rVV10 gives TiTa₂Si₂C₅ in P3m1 a density of electronic states g(E) within roughly 0.2 eV on either side of the Fermi level of 0.357 states/eV per atom.

AK13 predicts that LiNa₂Se₃ in Cm has a computed bandgap energy of 2.04 eV.

optB88-vdW gives CrC₄ in P4/mnc a density of electronic states g(E) within roughly 0.4 eV on either side of the Fermi level of 0.373 states/eV per atom, a near-EF spin polarization of 33.85 % and a highest spin magnetic moment among all atomic sites of 2.398 μ_B.

SCAN+rVV10 gives Sb₂SnSe₅ in P1 an enthalpy of formation of -0.18 eV atom⁻¹.

GGA-PBEsol gives Sr3OS2 in P-3m1 an atomic volume of 23.1 Å³/atom.

r²SCAN predicts that WSr₂O₅ in C2/c has an atomic volume of 14.6 Å³/atom.

r²SCAN predicts that RhYTe in F-43m has a directionally averaged hole effective mass (harmonic mean) of 0.155 m₀.

rVV10 gives Pt₂TiSe₄Te₂ in P-3m1 (under uniaxial strain of -2% in the [11-20] direction) an atomic volume of 23.8 Å³/atom.

GGA-PBEsol gives ordered InAs₀.₈Sb₀.₂ in R3m a lowest optical phonon frequency at Γ (imaginary shown as negative) of 26.82 cm^-1.

HSE06+D3(BJ) gives Mo₃TiS₂Se₆ in P3m1 a density of electronic states g(E) within roughly 0.4 eV on either side of the Fermi level of 0.072 states/eV per atom.

r²SCAN gives In₂Zn₆N in Fm-3m an enthalpy of formation of 0.20 eV atom⁻¹.

GGA-PBEsol gives NbTaMg₄N₆ in Cm (at 10 GPa) an atomic volume of 11.5 Å³/atom.

r²SCAN gives SnTl₂CaSe₄ in I-42m a computed direct gap Eg,dir of 1.196 eV.

r²SCAN predicts that GaTa₄Si in I422 (in the Zr₄GaSi lattice) (remark: doubtful) has a phonon-induced electrical resistivity parallel to the basal plane at room temperature of 203.6 micro-ohm cm, a phonon resistivity ρph parallel to c at room temperature of 68.07 micro-ohm cm, an EPC constant λ of 0.929 and an electron mean free path λ (300 K) of 1.652 nm.

GGA-PBEsol gives Hf4C3O in Cmmm a bulk resistivity at room temperature of 14.0 micro-ohm cm.

r2SCAN+D3(BJ) gives Sn₂SiS₂Se₄ in P3m1 a directionally averaged hole effective mass (harmonic mean) of 0.565 m₀.

MACE-MPA-0 (machine-learned potential) predicts that MoHf₂ in Cmcm (under uniaxial strain of +2% in the [010] direction) has a lowest optical phonon frequency at Γ (imaginary shown as negative) of 73.67 cm^-1.

HSE gives AlAgSc in Amm2 a bulk modulus B0 of 88 GPa.

HSE gives Ti3Mo2 in R-3m (+1% biaxial strain in the (0001) plane) a computed bandgap energy of 0.00 eV.

HSE gives TaAl in Cmcm an atomic volume of 16.5 Å³/atom.

HSE predicts that PbGe₂STe₂ in Cm has a computed bandgap energy of 0.89 eV.

optB88-vdW predicts that tetradymite-type Sb₂SeTe₂ has an enthalpy of formation of -0.22 eV atom⁻¹.

GGA-PBEsol predicts that BaSr3Ni4Si4 in I4mm has a density of electronic states g(E) within roughly 0.4 eV on either side of the Fermi level of 0.691 states/eV per atom.

r2SCAN+D3(BJ)-ATM+SOC gives BaLaZn2Si2 in P-3m1 (+1% biaxial strain in the (0001) plane) a density of electronic states g(E) within roughly 0.2 eV on either side of the Fermi level of 0.530 states/eV per atom, an energy relative to the unstrained structure of 2.234 meV/atom and a half-trace of the in-plane stress tensor (compression negative) of 1.454 GPa.